According to r2SCAN+SOC, palladium replacing copper (site 1 of 2) in Cu6ZnGa (P-6m2, No. 187) (1 out of 18) has an electronic density of states near the Fermi level (within about 0.4 eV) of 0.274 states/eV per atom.
At the RPA@r2SCAN level, W2B2C (Imm2, No. 44) shows an E_f of 0.31 eV per atom.